Crystal; Symmetry; Theory; Lowest optical phonon at the zone centre (negative if imaginary) [cm⁻¹]
Ta2WAl9; Fmmm; MACE-MPA-0 (machine-learned potential); 70.82